Computed values

At the HSE06 ΔSCF on r2SCAN+rVV10 geometries level, a surface Hf atom (bonded to 4 O and 2 F, and to O of the adsorbate; 1.1 Å below the adsorbate-free surface's top heavy atom) beside intact adsorbed CO2 on fluorinated monoclinic HfO₂(001) surface with 7.6 bridging F atoms per nm² (coverage 0.95 per nm²) (remark: its lab check passed, but had no case like this; one of several forms of this termination; the surface is metastable, as it has a lower form; less sure for a transition metal in a compound) shows a XPS chemical shift of Hf 4f7/2 from the substrate component of 0.24 eV.